Calculated properties

* Nb<sub>2</sub>O<sub>4</sub>(TeO<sub>3</sub>) in No. 19: HSE theoretical lowest direct bandgap 4.07 eV, theoretical band gap with SOC 3.83 eV
* Sr<sub>2</sub>TiGe<sub>2</sub>O<sub>8</sub> in No. 100: r²SCAN formation energy from the elements -2.65 eV atom⁻¹
* monoclinic Cu<sub>2</sub>SiS<sub>3</sub>: r²SCAN m<sub>h</sub>* along the heaviest direction 2.82 mₑ, separation ΔE between the top valence band and the next lower band at the hole band edge 0.13 eV, closest approach in energy of the next band to the lowest conduction band in the vicinity of the CBM 0.54 eV, minimum VB1–VB2 splitting over states near the VBM 0.06 eV
* MoFeGa<sub>6</sub> in No. 31: r²SCAN formation energy from the elements -0.05 eV atom⁻¹
* ThTe<sub>3</sub> in No. 11: derived from G₀W₀@r²SCAN theoretical fundamental band gap from G₀W₀ 1.28 eV
* SrLaAlO<sub>4</sub> in No. 107: r²SCAN (remark: without LO-TO splitting) maximum zone-center phonon frequency (no LO-TO splitting) 659 cm-1
* Lu<sub>2</sub>BC<sub>2</sub> in No. 139, wavelength: 633, thickness: 10: GGA-PBE minimum plasma frequency over polarization directions 2.87 eV, optical reflectance for 633 nm light 38 %, plasmonic FOM (−Re ε/Im ε) at 633 nm 0.00, L* 67, CIELAB a* -2, CIE 1976 colour parameter b* 6
* LiBeAs in P4/nmm, temperature: 300: Boltzmann equation in r²SCAN average lattice thermal conductivity at room temperature (r2SCAN) 8.6 W/(m K), worst-direction phonon thermal conductivity k<sub>ph</sub> at room temperature (Boltzmann transport, r2SCAN) 4.74 W/(m K), r2SCAN Boltzmann-transport lattice thermal conductivity anisotropy (highest/lowest direction) at room temperature 2.21, mean ratio of phonon line width to phonon frequency at room temperature (DFT-BTE, r2SCAN) 3.0 %, fraction of the phonon thermal conductivity carried by interband tunneling at room temperature (r2SCAN BTE) 2 %